Calculated properties

Calculations on In2SbBi(010) (P2_1/m, monoclinic) (d_slab = 7.2 Å) with DFT (PBEsol) (remark: doubtful: the cells may differ in a second way, such as a distortion that only some of them made, so their differences needn't come from the stated change) yield a near-Fermi-level density of states (DOS, window half-width ≈ 0.2 eV) of 0.512 states/eV per atom.

With DFT (r2SCAN), we obtain for ordered Ta0.5Nb0.5 (Cmmm, orthorhombic) a near-Fermi-level density of states (DOS, window half-width ≈ 0.2 eV) of 1.341 states/eV per atom and an average Fermi velocity of 5.546 10⁵ m/s.

With DFT (PBEsol), we obtain for the scandium tantalum boride ScTaB2 (Pmn2_1, orthorhombic) a near-Fermi-level density of states (DOS, window half-width ≈ 0.2 eV) of 0.512 states/eV per atom.

Calculations on L11 PtCu(11-20) (R-3m, rhombohedral) (d_slab = 6.8 Å) with DFT-LDA (remark: doubtful: the k-mesh, or the interpolation on it, may be too coarse) yield a near-Fermi-level density of states (DOS, window half-width ≈ 0.2 eV) of 0.670 states/eV per atom.